First-principles data

B3LYP-D4/C-PCM with no outer waters run on Au(C2H2N3)2⁻ (aq), linear, singlet, ligand bound by 2 ring N; ligand, in any protonation state: 1,2,4-triazole finished: zero-point energy = 257.4 kJ mol⁻¹, coordination number of gold = 2